First-principles data

r2SCAN meta-GGA run on SrCa2SnS4 in Pmn21 finished: enthalpy of formation = -1.93 eV atom⁻¹
r2SCAN+rVV10 run on KTlSn2S6 in #1 finished: enthalpy of formation = -0.59 eV atom⁻¹
r2SCAN+rVV10 run on MgCrAs in #129 finished: net spin moment = 0.00 Bohr magnetons per atom
r2SCAN+D4 run on SeBr3Cl in I-43m finished: enthalpy of formation = -0.23 eV atom⁻¹
r2SCAN meta-GGA run on K5Ni2Sn7As6 in #156 finished: enthalpy of formation = -0.40 eV atom⁻¹
r2SCAN+rVV10 run on Rb2MgCl2F2 in #139 finished: net spin moment = 0.00 Bohr magnetons per atom
r2SCAN meta-GGA run on CsAu2F7 in #68 finished: D_calc = 6.17 g/cm3, cohesive energy (E_coh) = 2.93 eV atom⁻¹
r2SCAN+D4 run on C7H12N2Cl2 in C2/m finished: D_calc = 1.39 g/cm3, decomposition energy (negative if stable) = 238 meV/atom